Computed values

We ran PBEsol+SOC on Cr4Al(110) surface (space group I4/m, No. 87) (4.5 Å thin film) (remark: doubtful) and found that its total magnetic moment per atom is 0.18 μB per atom.
When Ca4Co4BC3 (space group I4mm) is calculated with r²SCAN, the ΔE_f is -0.17 eV atom⁻¹.
When MgLa2SnO6 (space group R-3, No. 148) is calculated with MACE-MPA-0 (machine-learned potential), the ΔE_f is -2.95 eV atom⁻¹.
When Si_{Bi} in LaBiAl2O6 (space group Imm2, No. 44) (1 in every 4 substituted) is calculated with BEEF-vdW, the substitution energy E_sub is 0.00 eV.